DFT results

(110) tetragonal AlCuCoV surface in P4mm, no. 99, 7.8 Å film
functional: GGA-PBE
density of states within about 0.2 eV of the Fermi energy: 0.830 states/eV per atom
spin polarization P close to the Fermi level: -1.06 %
largest on-site spin moment: 0.063 μB